At the ωB97X-D3(BJ) level, the transition state of the gas-phase protolysis Ru(MeCp)2 + HCOOH → Ru(HCOO)(MeCp) + MeCpH (singlet path; MeCpH: 1-methylcyclopentadiene) shows a Ru-C distance (breaking bond) of 2.19 Å, a MBO(Ru–C) for the breaking bond of 2.07, a H-O distance (breaking bond) of 1.83 Å, a MBO(H–O) for the breaking bond of 0.08, a r(Ru–O) for the bond being formed of 2.95 Å and a Mayer bond order of the developing ruthenium–oxygen bond of 0.15.
According to ωB97X-D3(BJ), the gas-phase reaction Ru(cyclo[CHCHCHCHN])(EtCp) + Si(NH2)4 → Ru(cyclo[CHCHCHCHN])(NH2) + Si(NH2)3(cyclo[C(CH2CH3)CHCHCHCH]) (second reactant: a molecular model of an amino group; surface modeled: silicon nitride) has a first reactant's reacting Ru–C bond length of 2.16 Å, a Mayer bond order of the first reactant's reacting ruthenium–carbon bond of 2.51, a net charge on the Ru atom in reactant 1 by Hirshfeld partitioning of 0.31 e, a Si–N interatomic distance for the bond undergoing reaction in the second reactant of 1.72 Å, a Mayer bond order of the second reactant's reacting silicon–nitrogen bond of 1.18 and a silicon partial charge in reactant 2 (Hirshfeld scheme) of 0.46 e.
According to ωB97X-D3(BJ), the gas-phase protolysis RuCp2 + PH3 → Ru(PH2)Cp + CpH has a first reactant's reacting Ru–C bond length of 2.17 Å, a Mayer bond order of the first reactant's reacting ruthenium–carbon bond of 2.44, a net charge on the Ru atom in reactant 1 by Hirshfeld partitioning of 0.30 e, a H–P interatomic distance for the bond undergoing reaction in the second reactant of 1.42 Å and a Mayer bond order of the second reactant's reacting hydrogen–phosphorus bond of 0.98.
At the ωB97X-D3(BJ) level, an intermediate of the gas-phase ligand exchange Ru(EtCp)(dmpd) + AlCl3 → Ru(EtCp)Cl + Al(dmpd)Cl2 (singlet, with both the old and the new bonds; dmpd: 2,4-dimethylpentadienyl) shows a r(Ru–C) of the scissile bond of 2.15 Å, a MBO of the Ru–C bond that breaks in the reaction of 2.02, a r(Al–Cl) of the scissile bond of 2.23 Å, a MBO of the Al–Cl bond that breaks in the reaction of 0.74, a distance between the Ru and Cl atoms that become bonded in the reaction of 2.45 Å and a bond order (Mayer) of the Ru–Cl bond formed on going from reactants to products of 0.50.
According to ωB97X-D3(BJ), the transition state of the gas-phase protolysis RuCp2 + CH3SH → Ru(CH3S)Cp + CpH (reaction path with 2S+1 = 1) has a Ru-C distance (breaking bond) of 2.13 Å, a MBO(Ru–C) for the breaking bond of 1.40, a H-S distance (breaking bond) of 1.63 Å, a MBO(H–S) for the breaking bond of 0.46, a r(Ru–S) for the bond being formed of 2.34 Å and a Mayer bond order of the developing ruthenium–sulfur bond of 0.75.
At the ωB97X-D3(BJ) level, the transition state of the gas-phase protolysis Ru(C2H5)Cp(CO)2 + H2O2 → Ru(OOH)Cp(CO)2 + C2H6 (step 1 of 2 along the singlet reaction coordinate) shows a r(Ru–C) of the scissile bond of 2.36 Å, a MBO of the Ru–C bond that breaks in the reaction of 0.53, a r(H–O) of the scissile bond of 1.39 Å, a MBO of the H–O bond that breaks in the reaction of 0.30, a distance between the Ru and O atoms that become bonded in the reaction of 2.91 Å and a bond order (Mayer) of the Ru–O bond formed on going from reactants to products of 0.09.
At the ωB97X-D3(BJ) level, the gas-phase ligand exchange Ru(CH2CHCH2)2(cod) + Si2H6 → RuH(CH2CHCH2)(cod) + CH2CHCH2SiH2SiH3 (cod: 1,5-cyclooctadiene) shows a first reactant's reacting Ru–C bond length of 2.17 Å, a Mayer bond order of the first reactant's reacting ruthenium–carbon bond of 1.85, a net charge on the Ru atom in reactant 1 by Hirshfeld partitioning of 0.40 e, a Si–H interatomic distance for the bond undergoing reaction in the second reactant of 1.49 Å, a Mayer bond order of the second reactant's reacting silicon–hydrogen bond of 0.95 and a Hirshfeld partial charge on Si at the reaction site of the second reactant of 0.2 e.